We ran HSE on Ba on Al's site in Ga3AlP4 (P-43m) (an ordered alloy) (remark: a further charge may be stable; not checked against measurements) and found that its lower end of the stable charge-state range is -1 e.